| compound | symmetry | case | method | result |
|---|---|---|---|---|
| Ti3Sn | Pm-3m | La substituting for Ti, 1 in 24 | DFT-PBEsol | substitution energy 1.06 eV |
| Mg2PdO4 | Imma | neutral O vacancy (next to 3 Mg and 1 Pd), 56-atom cell | DFT-r2SCAN | mean outward shift of the defect site's first shell of neighbours 0.083 Å; largest shift of a host atom 0.251 Å |